Calculated properties

[LDA] tetragonal In3PAsSb (P-4m2): computed HOMO-LUMO gap = 0.000 eV
[AM05] orthorhombic Ga6As5Sb (Pmm2), neutral Sb antisite on the As site (site 2 of 3), periodic cell with 24 atoms: computed HOMO-LUMO gap = 0.121 eV
[HSE06] orthorhombic CuSiO3 (Pmma) (remark: not the ground state): computed HOMO-LUMO gap = 3.791 eV, largest local spin magnetic moment μ_spin = 0.751 Bohr magnetons
[N12] NaCl-type SnSe, Te at the Se position, 1/16 substitution: computed HOMO-LUMO gap = 0.000 eV
[r2SCAN] tetragonal ordered Hf0.5Ti0.5FeIrGa (P-4m2), Si at the Ga position (site 1 of 2), 1/8 substitution (remark: doubtful): computed HOMO-LUMO gap = 0.000 eV
[rVV10] triclinic SnHfSe3 (P-1), Ta at the Hf position, 1/6 substitution: computed HOMO-LUMO gap = 0.000 eV
[HSE06] monoclinic Hg6ZnSe3Te4 (Cm): computed HOMO-LUMO gap = 0.042 eV
[PBEsol] triclinic ordered In0.125Ga0.875P0.25As0.75 (P1), neutral Ga antisite on the P site (site 2 of 2), periodic cell with 32 atoms: computed HOMO-LUMO gap = 0.000 eV
[BEEF-vdW] LuH3 (P-3c1), Ca substituting for Lu, 1 in 6: computed HOMO-LUMO gap = 0.000 eV
[PBEsol] orthorhombic MgCu2SiS4 (Pmn21), Ir at the Mg position, 1/4 substitution: computed HOMO-LUMO gap = 0.029 eV
[LDA] HgGa4Sb4Se (Cm): computed HOMO-LUMO gap = 0.000 eV
[rSCAN] monoclinic ordered Ga0.5Al1.5NP (Cm), S at the N position (next to 3 Al and 1 Ga), 1/8 substitution: computed HOMO-LUMO gap = 0.000 eV
[GW (G0W0@r2SCAN)] monoclinic Ga4VO8 (C2/m), Co at the Ga position (4-fold site), 1/8 substitution: computed HOMO-LUMO gap = 1.733 eV
[HSE12] alpha2-Ti3Al: computed HOMO-LUMO gap = 0.000 eV
[rVV10] In8Te3Se4S (P3m1), neutral In vacancy (site 4 of 8), 48-atom cell: computed HOMO-LUMO gap = 0.000 eV
[rev-vdW-DF2] tetragonal Bi2O2Te (I4/mmm), Sn at the Bi position, 1/10 substitution: computed HOMO-LUMO gap = 0.000 eV
[DD-RSH-CAM] monoclinic AgVF6 (C2/m), neutral H interstitial, periodic cell with 32 atoms: computed HOMO-LUMO gap = 3.262 eV, net magnetic moment of the simulation cell (spin only) = 1 Bohr magnetons, largest local spin magnetic moment μ_spin = 0.825 Bohr magnetons
[HSE06] rhombohedral CaCrF6 (R-3), neutral F-site vacancy, periodic cell with 32 atoms: computed HOMO-LUMO gap = 1.029 eV, net magnetic moment of the simulation cell (spin only) = 9 Bohr magnetons, largest local spin magnetic moment μ_spin = 2.478 Bohr magnetons
[TASK] wurtzite-derived ZnSiN2, Pt at the Zn position, 1/8 substitution: computed HOMO-LUMO gap = 0.895 eV
[r2SCAN50+SOC] Th2S3-type Ti2O3 (Pnma): computed HOMO-LUMO gap = 3.642 eV
[HSE06] triclinic In4GaBAs6 (P1), Ge at the B position, 1/4 substitution: computed HOMO-LUMO gap = 0.000 eV
[vdW-DF] tetragonal AgCuCdGeSe4 (I-4): computed HOMO-LUMO gap = 0.000 eV
[HSE06] cubic double perovskite Sr2AlNbO6, Ru at the Al position, 1/4 substitution: computed HOMO-LUMO gap = 1.220 eV, net magnetic moment of the simulation cell (spin only) = 1 Bohr magnetons, largest local spin magnetic moment μ_spin = 0.808 Bohr magnetons
[LDA] PtSSe (Cm): computed HOMO-LUMO gap = 0.042 eV
[HISS] trigonal Cu2PtC6N8H6 (P-3m1), neutral H-site vacancy, periodic cell with 69 atoms: computed HOMO-LUMO gap = 3.365 eV, net magnetic moment of the simulation cell (spin only) = 1 Bohr magnetons, largest local spin magnetic moment μ_spin = 0.451 Bohr magnetons
[HSE06] trigonal Ba3SrTa2O9 (P-3m1), Ni at the Ta position, 1/4 substitution: computed HOMO-LUMO gap = 0.000 eV, net magnetic moment of the simulation cell (spin only) = 1 Bohr magnetons, largest local spin magnetic moment μ_spin = 0.276 Bohr magnetons
[r2SCAN+rVV10] ZrRu2Sn (P4/mmm): computed HOMO-LUMO gap = 0.000 eV
[B3PW91] α-Ge3N4, vanadium at the Ge position (site 2 of 2), 1/12 substitution: computed HOMO-LUMO gap = 2.456 eV, net magnetic moment of the simulation cell (spin only) = 1 Bohr magnetons, largest local spin magnetic moment μ_spin = 0.953 Bohr magnetons
[r2SCAN] triclinic AgH2SO5 (P-1), neutral H-site vacancy (site 1 of 2), periodic cell with 36 atoms (remark: doubtful): computed HOMO-LUMO gap = 0.447 eV
[HSE06] orthorhombic BiSbTe (Pnma), neutral Bi antisite on the Te site, periodic cell with 24 atoms: computed HOMO-LUMO gap = 0.000 eV
[HSE06] rock-salt InN (Fm-3m), F at the N position, doped with 12.5% fluorine: computed HOMO-LUMO gap = 0.000 eV
[r2SCAN] tetragonal Cu2HgSnTe4 (I-42m), Mn at the Sn position, 1/4 substitution (remark: doubtful: the moment doesn't fit the electron count, so bands are partly filled on this k-mesh): computed HOMO-LUMO gap = 0.000 eV